First-principles data

At the PET-MAD-S 1.6 (machine-learned potential) level, SrIr₂In₂ (P4/nmm, #129) shows a lowest zone-centre optic mode frequency (negative when imaginary) of -49.40 cm⁻¹. According to hybrid DFT (HSE06), the (11-20) surface plane of Cs₃K₂AgSb₂ (R-3m, #166) (9.3 Å film) has an electron affinity χ of 2.1 eV.